According to PBEsol, Se substituting for Ga in wurtzite GaP (P63mc) (1 in 24) has a net magnetic moment of the simulation cell (spin only) of 1 μ_B and a largest local spin magnetic moment μ_spin of 0.171 μ_B.

At the PBEsol level, the (100) facet of In2GaAl2As5 (C2, no. 5) (13.9 Å slab) shows an ionization potential of 4.70 eV.

According to r2SCAN, the (100) facet of BaMgAg (I4/mmm, no. 139) (11.8 Å slab) has a mean nearest-neighbour distance of 3.057 Å, a slab thickness d between the centres of the outermost atoms of 9.559 Å and a separation of the closest pair of atoms of 2.774 Å.

According to HSE03, Sc4SnGeN (Cmcm, no. 63) has a calculated bandgap of 0.00 eV.

At the r2SCAN level, La2Au4Ga3Sb (P-4m2, no. 115) shows an electronic density of states near the Fermi level (within about 0.4 eV) of 0.462 states/eV per atom.

At the r2SCAN level, IrSn4 (P4/nbm, no. 125) shows an electronic density of states near the Fermi level (within about 0.4 eV) of 0.321 states/eV per atom.

According to HLE17, U2Cu2As3O (P4/nmm, no. 129) has an electronic density of states near the Fermi level (within about 0.4 eV) of 0.517 states/eV per atom, a spin polarization near EF of 68.65 % and a largest local spin magnetic moment μ_spin of 2.711 μ_B.

At the HSE06 level, the (100) facet of PdAuAg4 (C2/m, no. 12) (12.8 Å slab) (remark: doubtful: it includes the strain energy of another functional's geometry) shows a surface energy per unit area of 0.92 J/m^2.

According to HSE06, Au2CuIn2Sn (R3m) has an electronic density of states near the Fermi level (within about 0.4 eV) of 0.305 states/eV per atom.

At the r²SCAN+D3(BJ)-ATM level, the (100) facet of LaO3 (Cmcm, no. 63) (10.1 Å slab) shows a surface energy per unit area of 1.45 J/m^2.

According to PBEsol, Ti substituting for Nb in NbPd3Zn2 (P4/mmm) (1 in 4) has an electronic density of states near the Fermi level (within about 0.4 eV) of 0.420 states/eV per atom.

At the HSE06 level, a neutral Mg vacancy (VMg) in Mg2GeSi2O8 (C2/m, no. 12) (26 atoms/cell) shows an average outward displacement of the defect's nearest neighbors of 0.135 Å and a maximum displacement of a host atom from its unrelaxed position of 0.307 Å.